{"compound": "WIrCoCu", "space_group": "F-43m", "method": "GGA-PBEsol", "lowest q = 0 optical phonon frequency ν_opt (minus sign if imaginary) [cm-1]": 150.3}